{"formula": "cubic Y2O3", "sg": "Ia-3", "case": "F on O's site, net spin 1 μB at charge 0 and 0 μB at charge -1, in a metastable form at charge -1", "xc": "HSE06 + one-dimensional multiphonon theory", "remark": "a lower electronic state was found; such values missed their lab check badly, and real capture can be far faster", "electron capture cross section by direct multiphonon emission at 300 K for the defect in charge state 0 [cm²]": 5.7e-16, "electron capture cross section by direct multiphonon emission at 150 K for the defect in charge state 0 [cm²]": 6.7e-17, "electron capture cross section by direct multiphonon emission at 450 K for the defect in charge state 0 [cm²]": 1.6e-15, "electron capture coefficient C_n at 300 K by direct multiphonon capture, initial charge state 0 [cm³/s]": 9.2e-09, "local Arrhenius activation energy of the electron-capture cross-section σ_n at about 300 K, trap charge 0 before capture [eV]": 0.08}
{"formula": "GaN", "case": "lithium at the gallium position complexed with germanium at the gallium position (LiGa–GeGa), net spin 1 μB at charge 0 and 0 μB at charge -1", "xc": "HISS + one-dimensional multiphonon theory with HSE06 coupling", "remark": "from an extrapolated curve; such values missed their lab check badly, and real capture can be far faster", "direct MPE hole capture cross section at 300 K (initial charge -1) [cm²]": 1.1e-14}
{"formula": "monoclinic Ga2O3", "case": "vacant oxygen site complexed with lithium at the gallium position (VO–LiGa), on the Ga site with 6 O neighbours at a mean 2.00 Å and the O site with 3 Ga neighbours at a mean 1.87 Å, net spin 1 μB at charge -1 and 0 μB at charge -2, in a metastable form at charge -1", "xc": "r2SCAN + one-dimensional multiphonon theory with HSE06 coupling", "remark": "one charge is never the lowest (negative U); such values missed their lab check badly, and real capture can be far faster", "electron capture cross section by direct multiphonon emission at 300 K for the defect in charge state -1 [cm²]": 3.6e-15}
{"formula": "InGaZnO4", "sg": "P2/m", "case": "vacant indium site complexed with tin at the gallium position (VIn–SnGa), with its cations ordered, on the In site with 6 O neighbours at a mean 2.19 Å, net spin 2 μB at charge 0 and 1 μB at charge -1", "xc": "DD-r2SCAN + one-dimensional multiphonon theory with HSE06 coupling", "remark": "one charge is never the lowest (negative U); the same atoms are lower as another defect; from an extrapolated curve; such values missed their lab check badly, and real capture can be far faster", "electron capture cross section by direct multiphonon emission at 300 K for the defect in charge state 0 [cm²]": 9.7e-19}